1. Ga5AlAs6 in Cm, (010) surface, 6.1 Å film: HSE06@PBE calculated direct gap E_g,dir 1.186 eV
2. (110)-oriented CdTe surface, slab thickness = 9.4 Å: PBE+D3(BJ) calculated direct gap E_g,dir 1.397 eV; vs measured: bulk CdTe (F-43m): band gap 1.49 eV (300 K)